Simulation summary

- SrHgO2 [R-3m], (11-20) surface, 11.5 Å film: DFT (r2SCAN) ionisation energy 4.58 eV
- dimagnesium silicide (Mg₂Si) [Fm-3m], Sn replacing Si (Sn_Si), 1 in 16: hybrid DFT (HSE06) calculated maximum bandgap in the neighbourhood of the Fermi energy 0.492 eV, calculated HOMO-LUMO gap 0.492 eV [measured: undoped Mg2Si (antifluorite, Fm-3m): band gap = 0.77 eV (0 K)]
- VW₂GeSi₅ [Fmm2]: PET-MAD-S 1.6 (machine-learned potential) (remark: without LO-TO splitting) ω_max(Γ) 435 1/cm
- plutonium (Pu) [Fddd], (010) face, 4.1 Å film: r2SCAN+SOC D(E) averaged from about 0.2 eV below to about 0.2 eV above EF 3.350 states/eV per atom